Calculated properties

Within DFT (LDA), ReSTe (F-43m, #216) (remark: doubtful: it includes the strain energy of another functional's geometry) is found to have an E_f of -0.46 eV/atom.
In experiments on SiO2 (P3221), the formation enthalpy is -910.9 kJ/mol (low quartz (α-quartz), 298 K). low quartz (silica) was studied in DFT-PBEsol, where its E_f equals -2.88 eV/atom.